{"formula": "Sc2WC2(10-1) slab", "sg": "C2/c, #15", "xc": "DFT-r2SCAN", "work function [eV]": 3.5}
{"formula": "LaNi2GeSb(100) slab", "sg": "P4/nmm, #129", "case": "NSP calculation", "xc": "DFT-r2SCAN", "work function [eV]": 4.0}